DFT results

1. orthorhombic ordered In0.4Ga0.6N in Imm2, #44: GFN1-xTB (tight binding) K0 90 GPa
2. tetragonal Pd2AgAl in P4/mmm, #123: PBEsol K0 158 GPa
3. trigonal ordered Ta0.5Nb0.5SiC2 in P3m1, #156: HSE06 K0 213 GPa
4. monoclinic CsKO2Cl in Cm, #8: HSE06 K0 16 GPa
5. tetragonal BeMg3O4 in I-42m, #121: PBEsol K0 138 GPa
6. trigonal Y2ZrCu3 in P-3m1, #164: PBEsol K0 90 GPa
7. orthorhombic BaSr2S3 in Immm, #71: HSE06 K0 48 GPa
8. monoclinic BeZnTeS in Cm, #8: PBEsol K0 67 GPa